Compound; Space group; System; Functional; DOS near EF (about ±0.2 eV) [states/eV per atom]; Mean carrier speed at the Fermi energy [10⁵ m/s]; Polarization-averaged intraband plasma energy [eV]; Bulk resistivity × MFP, directional mean [10⁻¹⁶ Ω m²]; Strain energy per atom [meV/atom]; Average in-plane stress (σxx + σyy)/2 (tensile > 0) [GPa]
rock-salt CTi; Fm-3m, #225; biaxially strained by +1.6% in the (110) plane; rVV10; 0.155; 5.483; 3.525; 24.05; 8.132; 7.912